- diamond-cubic germanium (001) surface, 8.5 Å film, hydrogen-capped: DFT-PBEsol distance between the film's outermost nuclei other than H 6.987 Å, shortest distance between two atoms other than H 2.435 Å
- R8 elemental silicon (10-10) surface, 8.9 Å film, hydrogen-capped: DFT-PBE distance between the film's outermost nuclei other than H 9.312 Å, shortest distance between two atoms other than H 2.337 Å
- rhombohedral SiGe (0001) surface [No. 166], 12.9 Å film, hydrogen-capped: DFT-PBE distance between the film's outermost nuclei other than H 10.37 Å, shortest distance between two atoms other than H 2.360 Å
- rhombohedral SiSn (10-11) surface [No. 166], 7.1 Å film, hydrogen-capped: DFT-PBEsol distance between the film's outermost nuclei other than H 6.108 Å, shortest distance between two atoms other than H 2.353 Å